{"compound": "GaAl7N8", "space_group": "Cm", "system": "substitutional calcium on the gallium site, an ordered alloy", "method": "DD-RSH-CAM", "distance from the Ca atom to its nearest neighbour, N (charge -1) [Å]": 2.18, "displacement of the Ca atom from the lattice site (charge -1) [Å]": 0.04}